{"compound": "Ca3GeSe4", "space_group": "Pmmm", "method": "GGA-PBEsol", "ΔE_f [eV/atom]": -1.56}
{"compound": "trigonal RePdTe4", "space_group": "P-3m1, no. 164", "system": "at 6 GPa", "method": "rev-vdW-DF2", "cell parameter a [Å]": 3.872, "c-axis lattice parameter [Å]": 10.71, "ρ_calc [g/cm^3]": 9.585, "mean nearest-neighbour distance [Å]": 2.667, "shortest Te nearest-neighbour distance [Å]": 2.651, "maximum first-shell Te–neighbour separation r_max [Å]": 2.682}